We ran HSE12s on the (110) surface of Fr3IrF6 (Fm-3m) (10.2 Å film) and found that its valence band maximum below the vacuum level is 5.1 eV.
We ran DFT-r2SCAN on the TaCo4Ga3 (100) surface (I4/mmm, no. 139) (4.1 Å film) and found that its workfunction is 4.6 eV.
When HfSe (I41md, no. 109) is calculated with DFT-r2SCAN, the a is 3.543 Å, the lattice parameter c is 12.27 Å, the ρ_calc is 11.11 g cm⁻³, the mean distance to the closest neighbouring atom is 2.705 Å and the mean separation ⟨d⟩ between selenium and its 6 closest neighbors is 2.706 Å.
When the (010) surface of YScMn2CSi2 (Cm) (5.5 Å film) is calculated with DFT-PBEsol, the average DOS within approximately ±0.2 eV of the Fermi level is 0.699 states/eV per atom, the spin polarization ratio near the Fermi energy is 4.42 % and the maximum site-projected spin moment is 1.951 μB.